DFT results

When TiH2I2 + SiH4 → TiH3I + SiH3I (gas-phase ligand exchange) is calculated with ωB97X-D3(BJ), the entropy of reaction at 298 K and 1 bar is 12.1 J/(mol K) and the ΔZPE of reaction is -3.3 kJ mol⁻¹. When the gas-phase ligand exchange HfCl4 + SiF4 → HfCl3F + SiClF3 is calculated with ωB97X-D3(BJ), the entropy of reaction at 298 K and 1 bar is 25.7 J/(mol K) and the ΔZPE of reaction is -1.4 kJ mol⁻¹. When the gas-phase reaction In(NMe2)3 + NH3 → In(NH2)(NMe2)2 + HNMe2 is calculated with PBE0-D3(BJ) (remark: not checked against measurements), the reaction entropy at 298 K and 1 bar is 52 J/(mol K). We ran ωB97X-D3(BJ) on Ti(CH3)Cl3 + Zn(C2H5)2 → Ti(C2H5)(CH3)Cl2 + Zn(C2H5)Cl (gas-phase ligand exchange) and found that its entropy of reaction at 298 K and 1 bar is 10.9 J/(mol K) and its ΔZPE of reaction is -2.7 kJ mol⁻¹. We ran ωB97X-D3(BJ) on the gas-phase abstraction pathway from Sn(CH3)4 + O to Sn(CH2)(CH3)3 + OH and found that its entropy of reaction at 298 K and 1 bar is 56.9 J/(mol K) and its ΔZPE of reaction is -14.3 kJ mol⁻¹. We ran ωB97X-D3(BJ) on the gas-phase abstraction Ru(acac)3 + OH → Ru(CH3C(O)CHC(CH2)O)(acac)2 + H2O (acac: acetylacetonate) and found that its entropy of reaction at 298 K and 1 bar is 4.1 J/(mol K) and its ΔZPE of reaction is -1.5 kJ mol⁻¹. When the gas-phase protolysis Co(tmeda)Cl2 + (CH3)2NNH2 → Co(CH3N(CH3)NH)(tmeda)Cl + HCl (tmeda: tetramethylethylenediamine) is calculated with ωB97X-D3(BJ), the entropy of reaction at 298 K and 1 bar is -34.5 J/(mol K) and the ΔZPE of reaction is -15.7 kJ mol⁻¹. We ran ωB97X-D3(BJ) (ωB97X-V for some structures) on the oxidative addition reaction Ru(C6H6) + GeH4 → RuH(C6H6)(GeH3) in the gas phase and found that its entropy of reaction at 298 K and 1 bar is -134.2 J/(mol K) and its ΔZPE of reaction is 8.7 kJ mol⁻¹. We ran ωB97X-D3(BJ) on the gas-phase protolysis TiHCpCl2 + H2 → TiH2CpCl + HCl and found that its entropy of reaction at 298 K and 1 bar is 31.0 J/(mol K) and its ΔZPE of reaction is 2.1 kJ mol⁻¹. We ran ωB97X-D3(BJ) on the gas-phase protolysis SiClI3 + HI → SiI4 + HCl and found that its entropy of reaction at 298 K and 1 bar is -16.5 J/(mol K) and its ΔZPE of reaction is 1.6 kJ mol⁻¹. We ran ωB97X-D3(BJ) on the gas-phase ligand exchange Zr(N(CH3)2)4 + AlCl3 → Zr(N(CH3)2)3Cl + Al(N(CH3)2)Cl2 and found that its entropy of reaction at 298 K and 1 bar is -3.0 J/(mol K) and its ΔZPE of reaction is 6.4 kJ mol⁻¹. We ran ωB97X-D3(BJ) on the gas-phase abstraction pathway from Al(CH3)2Cl + GeH3 to Al(CH3)2 + GeH3Cl and found that its entropy of reaction at 298 K and 1 bar is -4.2 J/(mol K) and its ΔZPE of reaction is 4.8 kJ mol⁻¹.